{"formula": "GaN(101̄0)-supported Rh_4 cluster (bare support)", "case": "unreacted with the surface", "xc": "rev-vdW-DF2", "remark": "the same calculation in r2SCAN+rVV10 missed its lab check; a larger cell may hold a lower, longer shape", "energy of the heaped or upright form less the flat-lying form [eV]": 0.66}
{"formula": "Pca2₁ Hf₀.₅Zr₀.₅O₂ with 6.25% Y on cation sites, compensated by vacancies on 1.56% of O sites", "case": "clamped to the polar phase's (111) plane at +3% biaxial strain, in its own lowest orientation, one quasi-random Hf15Zr15Y2O63 cell", "xc": "HSE06 on r²SCAN+rVV10 geometries", "remark": "not checked against measurements", "energy relative to the polar orthorhombic Pca2_1 film [meV per formula unit]": 0.0}
{"formula": "a-GaZnO (Ga:Zn = 2:1)", "case": "Ga atom (bonded to 4 O; 2.91 Å from the defect) at an O vacancy holding one H (charge -1; as H on metal; the missing O was bonded to 2 Ga and 2 Zn; nearest metals Ga at 1.1 Å, Ga at 1.7 Å, Zn at 2.5 Å, Ga at 3.2 Å and Zn at 3.4 Å)", "xc": "LAK on r²SCAN geometries", "remark": "such values missed their lab check; a learned potential made the glass; metals trap two of the electrons, and in HSE06 such forms are almost never as stable as charge +1; includes a lasting rearrangement of the glass", "⁷¹Ga QCC (C_Q) [MHz]": -10.4}
{"formula": "B segregated to the Σ11 (113)[11̄0] symmetric tilt GB in face-centred cubic Ir", "case": "1.17 solute atoms per nm²", "xc": "RPBE", "remark": "the same calculation in r2SCAN missed its lab check", "E_seg at the most stable site (reference: most stable site in bulk Ir, negative = bound) [eV]": -1.04}
{"formula": "amorphous SiBCN with 8% H (modelled as Si28B24N54C8H10)", "case": "reaction Si-N + NH3 → Si-NH2 + H-N of one molecule with one Si-N bond, at one 1.74 Å bond picked as typical, with the attacked Si bonded to 4 N, and the leaving N to 1 B and 2 Si at angles of 116° and 121° to the bond", "xc": "r²SCAN on r²SCAN+rVV10 geometries", "remark": "not checked against measurements; the glass is a bond-switching model; other bonds change too; this glass's gap and easiest reactions may be those of defects", "energy of the pre-reaction complex relative to the gas-phase molecule and the bare glass [eV]": 0.67}
{"formula": "Cu(CF3C(O)CC(CF3)O) adsorbed on Cu(111)", "xc": "RPBE//rev-vdW-DF2", "remark": "the same calculation in rev-vdW-DF2 missed its lab check", "formation energy relative to Cu(s), H₂O(g), CH₄(g), HF(g) and H₂(g) [eV]": 13.45}
{"formula": "gas-phase ion-pair formation e⁻ + ZnEt2(OH2) → ZnEt(OH2)⁺ + C2H5⁻ + e⁻", "xc": "ωB97M-V//ωB97X-D3(BJ)", "remark": "not checked against measurements", "thermodynamic threshold (T = 0 K) [eV]": 8.60}
{"formula": "substrate-free ZrO₂ film with a thickness of 6 cation layers, cut parallel to the (100) plane of the polar Pca21 crystal", "case": "polar axis c, with 1 H2O taken up on each face per 26 Å² cell", "xc": "one-shot HSE06 on r²SCAN+rVV10 orbitals and geometries", "remark": "not checked against measurements; sensitive to the arrangement of H", "ionization potential change ΔI compared with the bare slab (bulk valence band top to vacuum level, both faces averaged) [eV]": -0.61}
{"formula": "Pca2₁ Hf₀.₅Zr₀.₅O₂ with 18.8% Fe on cation sites, compensated by vacancies on 4.69% of O sites", "case": "stress-free, one quasi-random Hf13Zr13Fe6O61 cell", "xc": "r²SCAN+rVV10", "remark": "not checked against measurements", "a lattice parameter [Å]": 5.204, "b-axis lattice parameter [Å]": 5.013, "unit-cell dimension along the c axis [Å]": 5.045}
{"formula": "amorphous multicomponent oxide with In, Ga and Zn cations in a mole ratio of 1:1:2", "case": "O atom (bonded to 1 In, 1 Ga and 2 Zn; 2.90 Å from the defect) at an O vacancy holding one H (charge -1; as H on metal; the missing O was bonded to 1 Ga and 2 Zn; nearest metals Ga at 1.8 Å, Zn at 2.0 Å, Zn at 2.6 Å, Zn at 3.2 Å and Zn at 3.7 Å)", "xc": "r²SCAN", "remark": "not checked against measurements; a learned potential made the glass; it may ionize in a larger cell; metals trap two of the electrons, and in HSE06 such forms are almost never as stable as charge +1; includes a lasting rearrangement of the glass; without the cell's charged background, about 0.2 eV higher per unit of positive charge; with the core hole its sign may differ", "O 1s XPS binding energy shift (initial-state approximation) referenced to the mean of all O sites in the defect-free film [eV]": -0.30, "initial-state O 1s core-level shift (CLS) from the same atom's binding energy in the pristine structure [eV]": 0.21}
{"formula": "4H-SiC(0001), with one H on each top Si atom, after adsorbing 4.1 HF per nm²", "case": "removal of one surface atom as SiF3(g), 0.98 nm² cell", "xc": "rev-vdW-DF2//r²SCAN+rVV10", "remark": "not checked against measurements; a rebuilt layer, which a real surface needn't reach; an upper bound; on the hexagonally stacked one of this polytype's two terraces", "removal energy at the easiest site found, with any ligands taken from the surface [eV]": 4.12}
{"formula": "amorphous SiO₂ on (2̄01) β-Ga₂O₃", "case": "Si atom (bonded to 4 O at 1.61 to 1.64 Å; 5.1 Å into the amorphous SiO2 from the interface) in a stack", "xc": "HSE", "remark": "one small model of the interface", "ground-state IAO charge of Si [e]": 1.85}
{"formula": "[VOCl(OH)₂(H₂O)]- (solvent: water)", "case": "trigonal bipyramidal, doublet", "xc": "ωB97M-V/SMD//B3LYP-D4 with no outer waters", "HOMO energy level (E_HOMO) [eV]": -9.163, "energy of the lowest unoccupied molecular orbital (which may be diffuse) [eV]": 0.733, "ΔG_solv (implicit solvent) [kJ/mol]": -293.3, "μ (center-of-mass origin) [D]": 6.76}
{"formula": "Nb3Al2C", "sg": "P4132", "case": "r2SCAN structure", "xc": "PBEsol + Boltzmann transport with a constant mean free path", "remark": "not checked against measurements", "transverse orbital magnetoresistance ratio averaged over three axes for field times mean free path of 100 T nm [%]": 4.4, "transverse orbital magnetoresistance ratio averaged over three axes for field times mean free path of 1000 T nm [%]": 150, "three-axis-averaged longitudinal orbital magnetoresistance at Bλ = 100 T·nm [%]": 1.7, "three-axis-averaged longitudinal orbital magnetoresistance at Bλ = 1000 T·nm [%]": 27}
{"formula": "interstitial H in amorphous In-Ga oxide (In:Ga = 1:1)", "case": "mean over 4 sites with 1 In around the site, Fermi level at the conduction band minimum, against ½H2", "xc": "HSE", "remark": "a learned potential made the glass; not checked against measurements", "formation energy in charge state -1 (hydride configurations only for charge -1) [eV]": 1.20}
{"formula": "CH2C(C)CH2 adsorbed on Ru(0001)", "xc": "rev-vdW-DF2", "remark": "this method missed its lab check", "formation energy referenced to gas-phase CH₄ and H₂ [eV]": 3.20}
{"formula": "SiH₂/C54-TiSi₂(111) (Si-terminated)", "xc": "RPBE//rev-vdW-DF2", "remark": "the same calculation in rev-vdW-DF2 missed its lab check", "formation energy referenced to gas-phase SiH₄ and H₂ [eV]": 0.03}
{"formula": "OH/a-HfO₂ (6.7 F nm⁻²)", "case": "coverage 0.84 per nm², intact", "xc": "ωB97M-V//r²SCAN+rVV10", "remark": "not checked against measurements; one small patch, and a learned potential made the glass; the surface is metastable, as it has a lower form; a bond of the surface opens", "adsorbate binding energy Eb (more negative = stronger binding) [eV]": -1.47}
{"formula": "gas-phase ion-pair formation e⁻ + dmap → (CH3)2NCH2C(O)CH3⁺ + H⁻ + e⁻", "case": "parent molecule: 1-dimethylamino-2-propoxyl radical", "xc": "r²SCAN-D4//ωB97X-D3(BJ)", "remark": "not checked against measurements", "thermodynamic threshold (T = 0 K) [eV]": 7.51}
{"formula": "the gas-phase dissociation Si(vinyl)F3 → SiF3 + C2H3", "xc": "PBE0-D3(BJ)//ωB97X-D3(BJ)", "remark": "not checked against measurements", "ΔE_diss(0 K) [eV]": 4.46}
{"formula": "a-SiC:H with 42 at.% H (modeled as Si₄₀C₄₄H₆₀)", "case": "one Ne atom, at one cell's bottleneck, centred 1.37 Å from the nearest atom of the undisturbed glass, closest contact Ne to H 2.03 Å", "xc": "r²SCAN+rVV10", "remark": "the glass is a bond-switching model", "site-to-site jump distance across the barrier [Å]": 7.2, "maximum displacement of any glass atom between the initial and final states of the hop [Å]": 0.1, "diffusion barrier of that individual hop from its less stable site, with coarser settings [eV]": 0.47, "single-hop migration barrier from the deeper site (coarser settings) [eV]": 0.49}
{"formula": "bare Mo(110)", "case": "reaction HfCl4 → HfCl3* + Cl* at a full inhibitor layer of bis(dimethylamino)dimethylsilane (bound by SiMe2(NMe2)2 → SiC6H17N2* + ½ H2; 2.0 per nm²), 1.54 nm² cell, gas at 10 Pa", "xc": "transition-state theory on optB88-vdW//r²SCAN+rVV10", "remark": "not checked against measurements; from a constrained structure, not a true saddle; the inhibitors move aside, over an unknown barrier; the top may be a constrained point on the way into the layer; with estimated vibrations", "log10 of the site-normalized net reaction rate in s⁻¹ at 150 °C, with competing channels neglected": -1.2, "log10 of the site-normalized net reaction rate in s⁻¹ at 250 °C, with competing channels neglected": -0.9, "log10 of the site-normalized net reaction rate in s⁻¹ at 350 °C, with competing channels neglected": -0.7}
{"formula": "aqueous GeH(GeH₃)(OH)-H + OH⁻ reaction (Ge–H scission in a cluster model of Ge)", "case": "3 further explicit waters, etchant at 1 mol/L, associative path", "xc": "ωB97M-V/SMD//B3LYP-D4", "remark": "this method missed its lab check; ωB97M-V's barriers for Ge and SiGe are far above those from measured etch rates", "contribution of the gas-phase electronic energy to Δ‡G at T = 25 °C [kJ/mol]": 3.0, "solvation part of ΔG_act (continuum model, T = 25 °C) [kJ/mol]": 36.5, "ZPE contribution to ΔG‡ at 25 °C [kJ/mol]": 8.3, "thermal enthalpy term ΔH‡_therm of the Gibbs energy of activation at 25 °C [kJ/mol]": -3.7, "−TΔS contribution to ΔG‡ at 25 °C [kJ/mol]": 61.7}
{"formula": "F at the Rh/TiN coincidence phase boundary with (111) planes facing each other and N-terminated TiN", "case": "substituting on the most compressed Rh site, one solute atom per 1.00 nm², matched at 16:13 surface cells, rotated by 13.9°, TiN strained by -0.4% and -0.4%", "xc": "r²SCAN", "remark": "not checked against measurements; an idealized interface, with no sites tried inside the TiN; a lower, rearranged form isn't counted", "E_seg relative to a substitutional site in bulk Rh (negative if bound) [eV]": -1.47}
{"formula": "the gas-phase reaction In(acac)3 + NH3 → In(NH2)(acac)2 + Hacac", "case": "acac: acetylacetonato", "xc": "r²SCAN-D4//ωB97M-V", "remark": "not checked against measurements; the saddle lies below the separated products; the barrier from the reactants' complex may be much higher", "apparent enthalpy barrier of the single step at 298 K, relative to infinitely separated reactants [kJ/mol]": 77.4}
{"formula": "9R metallic lithium", "sg": "No. 166", "case": "r2SCAN structure", "xc": "LAK + Boltzmann transport with a constant relaxation time", "remark": "the same calculation in r2SCAN missed its lab check on Hall coefficients for a constant mean free path", "low-field ordinary Hall constant at 295 K for a field applied along the a direction (positive if hole-like) [×10⁻¹⁰ m³/C]": -1.33, "ordinary Hall coefficient R0 in the low-field limit (T = 295 K, H ∥ c, negative for electrons) [×10⁻¹⁰ m³/C]": -1.16, "low-field ordinary Hall constant at 295 K, averaged over field directions (positive if hole-like) [×10⁻¹⁰ m³/C]": -1.27}
{"formula": "pristine wurtzite ZnO(101̄0)", "case": "surface Zn atom (bonded to 3 O, and to Cl of the adsorbate; level with the adsorbate-free surface's top heavy atom; one of 3 alike) beside the adsorbed product of the step MoO2Cl* → MoO2* + Cl* (earlier: MoO2Cl2 dissociates at its bond to Cl), coverage 0.75 per nm²", "xc": "r²SCAN ΔSCF on r²SCAN+rVV10 geometries", "remark": "its lab check passed, but had no case like this; the product may have lower forms", "Zn 2p3/2 BE shift from the substrate signal [eV]": 0.61, "initial-state part of BE(Zn 2p3/2) − BE(substrate Zn 2p3/2) [eV]": 0.48, "final-state contribution to the Zn 2p3/2 core-level shift relative to the substrate peak [eV]": 0.13}
{"formula": "gaseous Mo(C2Me2)(CO)4", "case": "name: (2-butyne)tetracarbonylmolybdenum", "xc": "binary-encounter-Bethe (BEB) theory on Hartree-Fock orbitals with an ωB97M-V threshold", "remark": "not checked against measurements; Hartree-Fock's electronic state may differ from DFT's", "8 eV total electron ionisation (EI) cross-section [Å²]": 0.136, "10 eV total electron ionisation (EI) cross-section [Å²]": 0.753, "12 eV total electron ionisation (EI) cross-section [Å²]": 1.87, "15 eV total electron ionisation (EI) cross-section [Å²]": 3.65, "20 eV total electron ionisation (EI) cross-section [Å²]": 7.62, "30 eV total electron ionisation (EI) cross-section [Å²]": 15.2}
{"formula": "gas-phase dissociative electron attachment e⁻ + AlH(OMe)2 → Al(OMe)2 + H⁻", "xc": "r²SCAN-D4//ωB97X-D3(BJ)", "remark": "not checked against measurements", "thermodynamic threshold (T = 0 K) [eV]": 2.80}
{"formula": "a 6-atom Au cluster on bare Ge(100), with buckled dimers (p(2×2))", "case": "lowest form found, unreacted with the surface", "xc": "HSE06+D3(BJ)//r²SCAN+rVV10", "remark": "the same calculation in r2SCAN+rVV10 missed its lab check; rests on an intact structure that is metastable against reacting with the surface", "binding energy per atom relative to free atoms (positive = bound) [eV]": 3.18, "fragmentation energy into adsorbed clusters of 4 and 2 atoms [eV]": 1.09}
{"formula": "amorphous multicomponent oxide with In, Ga and Zn cations in a mole ratio of 2:2:1", "case": "In atom (neighbours O at 2.07, 2.10, 2.13 and 2.13 Å; H at 2.27 Å; nearest metal In at 3.22 Å; 2.27 Å from the defect) at interstitial H (charge 0; as H on metal; nearest metals In at 2.3 Å, Ga at 2.3 Å, In at 2.4 Å, Ga at 2.4 Å and Ga at 2.9 Å)", "xc": "LAK on r²SCAN geometries", "remark": "a learned potential made the glass; this form is never the stable one in HSE06", "local s spin magnetization inside the PAW sphere [electrons]": -0.006, "atomic p spin population (PAW sphere) [electrons]": -0.002, "spin-up minus spin-down d occupation in the atom's PAW sphere [electrons]": 0.006}
{"formula": "α-GeSe", "sg": "Pnma", "case": "O on Se's site", "xc": "DD-RSH-CAM", "dNN(O–Ge) at q = 0 [Å]": 1.95, "O off-site displacement, q = 0 [Å]": 0.64, "dNN(O–Ge) at q = -2 [Å]": 1.79, "O off-site displacement, q = -2 [Å]": 0.91}